r2SCAN+rVV10 gives BCl3 adsorbed on hydroxylated monoclinic ZrO2(001), with 7.5 bridging OH per nm² (coverage 0.93 per nm², intact) a Q_Bader(adsorbate), net of 0.06 e and a ΔE_vac on adsorption of 0.72 eV.

HSE06 on r2SCAN geometries predicts that an In atom (bonded to 5 O; 3.10 Å from the defect) at interstitial H (charge +1; as a hydroxyl; nearest metals Ga at 2.5 Å, In at 2.6 Å, In at 2.8 Å, In at 2.8 Å and In at 3.1 Å) in amorphous mixed oxide of indium, gallium and zinc in the atomic proportions 2:3:1 (remark: such values missed their lab check, which had only other elements; a learned potential made the glass) has a quadrupole coupling constant C_Q of ¹¹⁵In of -206 MHz.

a mean-field microkinetic model on rev-vdW-DF2 (worse than guessing on published processes) gives the Mo5Si3 film grown by thermal ALD from sequential MoF5 and Si2H6 exposures, in that order, on Si-terminated Mo5Si3(110) (doses: 10 Pa for 2 s then 100 Pa for 10 s, with 5 s purges) (remark: this model missed its lab check; growth from the precursor alone may be false; some by-products' volatility is assumed; saturation is unsure, as dense layers rebuild the surface; self-limited growth, off the film's composition; the amount may depend on the film's assumed reach) a net Mo growth per cycle at 300 °C of 1.3 atoms/nm², a net Si growth per cycle at 300 °C of 2.6 atoms/nm², a net Mo growth per cycle at 400 °C of 5.5 atoms/nm² and a net Si growth per cycle at 400 °C of 11 atoms/nm².

hybrid DFT (HSE06) gives a Ge vacancy near the interface of HfO2 on Ge(001) (3.2 Å into the Ge from interface 1, the upper (001) face of Ge against HfO2, at a site bonded to 4 Ge) (remark: one site in one model; one charge is only metastable; includes a wider rearrangement of the stack; not converged with the cell's size; an unsure charge correction; this method missed its lab check) a Fermi energy relative to the Ge VBM at which charge states +1 and -1 are equally stable of 0.68 eV, an EC − Et (+1/-1, Ge) of -0.02 eV, an Et − Ev (+1/-1), a-HfO2 of 2.53 eV and an EC − Et (+1/-1, a-HfO2) of 3.02 eV.

DFT (PBEsol) predicts that Ge- and Ti-codoped o-ZrO2 (Pca2₁), Ge at 6.25% and Ti at 6.25% of the cation sublattice (zero external stress, one Zr28Ge2Ti2O64 SQS supercell, one domain, index 1 for the long axis and 3 for the polar axis, pointing along P relative to fluorite) (remark: not checked against measurements) has an elastic stiffness coefficient c11 (Voigt notation) of 223 GPa, an elastic stiffness coefficient c22 (Voigt notation) of 336 GPa, an elastic stiffness coefficient c33 (Voigt notation) of 351 GPa, an elastic stiffness coefficient c23 (Voigt notation) of 111 GPa, an elastic stiffness coefficient c13 (Voigt notation) of 62 GPa and an elastic stiffness coefficient c12 (Voigt notation) of 76 GPa.

optB88-vdW//rev-vdW-DF2 gives the reaction N2H4* → NH2NH* + H* on Mo(110) precovered with 4.5 N(CH3)2 per nm² (1.12 nm² cell) (remark: not checked against measurements; the layer rearranges into a higher form than its reference, and a lower one may exist) a reaction energy at infinite separation of the adsorbed species of -1.27 eV.

DFT (r2SCAN) predicts that Ta at the Σ9 (111)/(-1-15)[1-10] asymmetric tilt grain boundary in fcc Cu (one solute atom per 1.00 nm²) (remark: only its sign was checked against measurements) has a change in ideal work of separation per segregant atom, Rice-Wang thermodynamic model, segregant remaining at its as-fractured site (negative if embrittling) of 0.91 eV and a solute-induced change in work of separation, without solute migration to a more stable surface site of 0.15 J/m^2.

DFT (PBEsol) gives diffusion of chlorine in bulk ruthenium (remark: the same calculation in r2SCAN missed its lab check) a relative stability of substitutional Cl (energy above the lowest-energy Cl state there) of 0.00 eV, an energy of the Cl–vacancy complex on Ru sites above the most stable Cl configuration there of 1.57 eV and an energy of the Cl interstitial/interstitialcy relative to the lowest-energy Cl configuration there of 3.12 eV.

HSE06 on r2SCAN+rVV10 geometries predicts that centrosymmetric orthorhombic (Pbcn) HfO2 with Er dopants on 6.25% of the metal sites and dopant-compensating vacancies on 1.56% of the O sites (film constrained in plane to the (001) net of the polar phase, biaxially strained by -2%, own lowest-energy orientation, alloy modeled by one Hf30Er2O63 SQS) (remark: not checked against measurements; 4f levels left out) has an offset of the highest occupied level from that of the polar Pca2_1 film, aligned at the anions of -0.34 eV and a conduction band edge relative to that of the polar Pca21 film, with levels aligned at the anions of -0.26 eV.

hybrid DFT (HSE06) predicts that In on Sn's site next to Nb on Sn's site in rutile SnO2 (P42/mnm) (charge +1, spin 1/2, about Cs symmetry, nucleus: Sn with 6 O at 1.99 to 2.16 Å, 2.16 Å from the atom with the most spin) (remark: the isotropic part lacks core polarization) has an A(¹¹⁹Sn) principal value (smallest in magnitude) of 107 MHz, a ¹¹⁹Sn HFC tensor principal value (second largest in magnitude) of 111 MHz and an A(¹¹⁹Sn) principal value (largest in magnitude) of 122 MHz.

r2SCAN molecular dynamics predicts that the recoil ejection of OH from the surface of a-HfO2 with an areal OH density of 6.7 nm⁻² (one run with OH recoiling as a unit at an initial 8.147 eV along the outward normal, bound to the surface by 2 O–Hf bonds, its O starting 1.41 Å below the uppermost atom, 1.19 nm² supercell at 0 K) (remark: a learned potential made the glass) has a magnetic moment summed over the atomic spheres of the OH at 5.73 fs of 0.00 μB, a magnetic moment summed over the atomic spheres of the OH at 12.15 fs of 0.00 μB, a magnetic moment summed over the atomic spheres of the OH at 18.32 fs of 0.00 μB, a magnetic moment summed over the atomic spheres of the OH at 26.68 fs of 0.00 μB, a magnetic moment summed over the atomic spheres of the OH at 37.16 fs of 0.00 μB and a magnetic moment summed over the atomic spheres of the OH at 47.66 fs of 0.39 μB.

r2SCAN with half a core hole gives an O atom (neighbours Ga at 1.87 Å (which has 4 O), Ga at 1.94 Å (4 O), Zn at 2.02 Å (4 O), In at 2.28 Å (6 O)) in amorphous mixed oxide of indium, gallium and zinc in the atomic proportions 1:3:6 (melt-quench model no. 6, without defects, 1 eV smearing, energy calibration from the experimental ZnO peak position) (remark: such values missed their lab check; a learned potential made the glass) an O K-edge XANES onset energy at σ = 0.25 Mb of 532.76 eV, a spectral centroid Ec of the oxygen K-edge absorption in the range 528 to 548 eV of 539.18 eV, an O K-edge XANES peak energy (peak 1 of 2) of 535.0 eV and an O K-edge NEXAFS peak energy (2nd peak out of 2) of 538.2 eV.

r2SCAN+rVV10 predicts that a bilayer of GaSe-type GaInSe2 (Se-Ga-In-Se from the bottom) in AbbA CbbC stacking (atomic planes listed from the bottom, A/B/C for anions and a/b/c for cations) (remark: not checked against measurements) has a stacking energy relative to AbbA BaaB of 1.63 meV per unit cell, an out-of-plane potential difference (top minus bottom, in vacuum) of -501.7 mV and an interlayer electron transfer (bottom to top) of -0.17 ×10¹² cm⁻².

DFT (r2SCAN) predicts that the point defect Sb_Ga in zinc blende gallium antimonide (charge 0, atom: Ga with 4 Sb at 2.65 Å, 4.4 Å from the defect) has a ground-state q_Bader(Ga) of 0.32 e and a change in Ga Bader charge relative to the perfect crystal of 0.01 e.

r2SCAN + harmonic transition-state theory gives F migration by the interstitial mechanism in Ti5Si3 (P63/mcm) (in the fastest direction, along [001], under 1 bar each of HF and H2, as if the solution stayed dilute and no compound formed) (remark: not checked against measurements; beyond the dilute limit, so only a formal value) a log10 permeability in atoms/(m·s) at 100 °C of 11.8, a log10 permeability in atoms/(m·s) at 400 °C of 14.1 and a log10 permeability in atoms/(m·s) at 800 °C of 15.3.

HSE06 on r2SCAN geometries predicts that GaAs (F-43m) with P on 6.25% of the As sites (1.4×10²¹ cm⁻³) (periodic array of neutral dopants, at the undoped r2SCAN lattice, no spin-orbit coupling) (remark: not checked against measurements) has a relative conduction band velocity at EF assuming one electron per dopant (doped over undoped, with the dopant-array band-folding correction) of 0.99, a Bloch character of the unfolded conduction band at the filling level for one electron per dopant atom of 99 %, a proportion of conduction-band wavefunction weight on P sites at EF assuming one electron per dopant of 2.9 % and a wavefunction weight of the undoped conduction band on the replaced atom, at the nominal Fermi level for one electron per impurity atom of 2.4 %.